Calculated properties

Within DFT (PBEsol), a (11-20)-oriented surface of intermetallic RhCo [R-3m, No. 166] (5.2 Å thick layer) is found to have a mean distance to the nearest neighbour of 2.449 Å, a distance between the film's outermost nuclei of 3.846 Å and a shortest distance between two atoms of 2.411 Å.
Within DFT (PBEsol), a (10-10)-oriented surface of intermetallic ZrRu2 [P63/mmc, No. 194] (13.3 Å thick layer) is found to have a mean distance to the nearest neighbour of 2.657 Å, a distance between the film's outermost nuclei of 11.89 Å and a shortest distance between two atoms of 2.400 Å.
Within PBE+D3(BJ), a sheet of ZrSSe [P3m1, No. 156] (5 monolayers) is found to have a mean distance to the nearest neighbour of 2.596 Å, a height between the outermost atoms of 26.62 Å and a mean spacing of the layers of 5.892 Å.
A (001)-oriented surface of lanthanum titanium germanide LaTiGe2 [Cmcm, No. 63] (10.4 Å thick layer) was studied in DFT (PBEsol), where its mean distance to the nearest neighbour equals 2.696 Å, its distance between the film's outermost nuclei equals 8.629 Å and its shortest distance between two atoms equals 2.478 Å.
A (11-20)-oriented surface of hafnium molybdenum nitride HfMoN2 [P-6m2, No. 187] (4.5 Å thick layer) was studied in DFT (PBE), where its mean distance to the nearest neighbour equals 2.047 Å, its distance between the film's outermost nuclei equals 3.004 Å and its shortest distance between two atoms equals 2.021 Å.
Within PBE+D3(BJ), a sheet of Ga3In3S2Se4 [Cm, No. 8] (1 layer thick) is found to have a mean distance to the nearest neighbour of 2.486 Å, a height between the outermost atoms of 5.175 Å, a lattice constant a of 3.832 Å and a lattice constant b of 19.93 Å.
Within DFT (PBEsol), a sheet of Sn2Ge2H (Br-terminated in place of the outermost H) is found to have a mean distance to the nearest neighbour of 2.509 Å, a height between the outermost atoms of 16.17 Å and a distance from a replaced site to the nearest atom of the rest of the film of 2.482 Å.
Within DFT (PBEsol), a (100)-oriented surface of magnesium telluride MgTe3 [P-421m, No. 113] (3.9 Å thick layer) is found to have a mean distance to the nearest neighbour of 2.761 Å, a distance between the film's outermost nuclei of 2.780 Å and a shortest distance between two atoms of 2.670 Å.
Within DFT (PBE), a (010)-oriented surface of titanium dioxide (TiO2) [Pnma, No. 62] (9.4 Å thick layer) is found to have a mean distance to the nearest neighbour of 1.831 Å, a distance between the film's outermost nuclei of 8.136 Å and a shortest distance between two atoms of 1.789 Å.
Within DFT (r2SCAN), a (11-20)-oriented surface of cesium platinum carbide Cs2PtC2 [P-3m1, No. 164] (8.6 Å thick layer) is found to have a mean distance to the nearest neighbour of 2.154 Å, a distance between the film's outermost nuclei of 5.736 Å and a shortest distance between two atoms of 1.268 Å.
The (110) surface of HfTaC2 [P4/mmm] (9.0 Å film) was studied in DFT (PBEsol), where its mean distance to the nearest neighbour equals 2.186 Å, its distance between the film's outermost nuclei equals 6.834 Å and its shortest distance between two atoms equals 2.060 Å.
Within r2SCAN+D3(BJ), a sheet of hafnium titanium selenide HfTiSe4 [C2/m, No. 12] (1 layer thick) is found to have a mean distance to the nearest neighbour of 2.589 Å, a height between the outermost atoms of 3.115 Å, a lattice constant a of 3.662 Å and a lattice constant b of 6.336 Å.
Within DFT (PBE), a (11-20)-oriented surface of tantalum niobium carbide TaNbC2 [R-3m, No. 166] (7.9 Å thick layer) is found to have a mean distance to the nearest neighbour of 2.154 Å, a distance between the film's outermost nuclei of 6.341 Å and a shortest distance between two atoms of 2.088 Å.
A (110)-oriented surface of B2 AuMg (4.6 Å thick layer) was studied in DFT (PBEsol), where its mean distance to the nearest neighbour equals 2.779 Å, its distance between the film's outermost nuclei equals 2.496 Å and its shortest distance between two atoms equals 2.779 Å.
A (10-10)-oriented surface of hafnium zirconium carbide HfZrC2 [R-3m, No. 166] (3.8 Å thick layer) was studied in DFT (PBEsol), where its mean distance to the nearest neighbour equals 2.164 Å, its distance between the film's outermost nuclei equals 2.315 Å and its shortest distance between two atoms equals 2.140 Å.
A (10-10)-oriented surface of hexagonal close-packed aluminum (4.9 Å thick layer) was studied in DFT (PBE), where its mean distance to the nearest neighbour equals 2.783 Å, its distance between the film's outermost nuclei equals 2.478 Å and its shortest distance between two atoms equals 2.783 Å.
A (10-10)-oriented surface of intermetallic Na2LiSn [P63/mmc, No. 194] (8.7 Å thick layer) was studied in DFT (PBE), where its mean distance to the nearest neighbour equals 2.947 Å, its distance between the film's outermost nuclei equals 7.064 Å and its shortest distance between two atoms equals 2.741 Å.
Within DFT (PBEsol), a (0001)-oriented surface of omega-phase titanium (9.3 Å thick layer) is found to have a mean distance to the nearest neighbour of 2.618 Å, a distance between the film's outermost nuclei of 8.103 Å and a shortest distance between two atoms of 2.606 Å.
The (111) surface of Mg3P2 [Pn-3m] (10.4 Å film) was studied in DFT (r2SCAN), where its mean distance to the nearest neighbour equals 2.530 Å, its distance between the film's outermost nuclei equals 7.931 Å and its shortest distance between two atoms equals 2.445 Å.
Within DFT (PBEsol), a (110)-oriented surface of β-AgLi [Pm-3m, No. 221] (17.6 Å thick layer) is found to have a mean distance to the nearest neighbour of 2.671 Å, a distance between the film's outermost nuclei of 15.89 Å and a shortest distance between two atoms of 2.601 Å.
A (101)-oriented surface of CuAl2-type chromium diantimonide [I4/mcm, No. 140] (4.3 Å thick layer) was studied in DFT (PBE), where its mean distance to the nearest neighbour equals 2.916 Å, its distance between the film's outermost nuclei equals 2.854 Å and its shortest distance between two atoms equals 2.849 Å.
Within DFT (PBE), a (11-20)-oriented surface of GaAlAsBi [R3m, No. 160] (10.8 Å thick layer) is found to have a mean distance to the nearest neighbour of 2.555 Å, a distance between the film's outermost nuclei of 9.620 Å and a shortest distance between two atoms of 2.456 Å.
Within DFT (PBEsol), a (001)-oriented surface of zirconium nitride Zr2N [P42/mnm, No. 136] (6.5 Å thick layer) is found to have a mean distance to the nearest neighbour of 2.134 Å, a distance between the film's outermost nuclei of 4.699 Å and a shortest distance between two atoms of 2.041 Å.
A (100)-oriented surface of ZnBaAsF [P4/nmm, No. 129] (4.2 Å thick layer) was studied in DFT (PBEsol), where its mean distance to the nearest neighbour equals 2.494 Å, its distance between the film's outermost nuclei equals 2.760 Å and its shortest distance between two atoms equals 2.465 Å.